Compound & Symmetry & System & Method & Remark & Result \\
\hline
FePSe3 & R-3 & - & rev-vdW-DF2 & doubtful: it relaxed to a cell whose proportions differ from the given one's by over 8% & DOS near E$_{F}$ (about ±0.2 eV) 0.616 states/eV per atom \\
CrSSe & - & 2D form & PBE & - & DOS near E$_{F}$ (about ±0.2 eV) 0.722 states/eV per atom; near-E$_{F}$ spin polarization 85.06 %; largest atomic spin magnetic moment 2.421 μB \\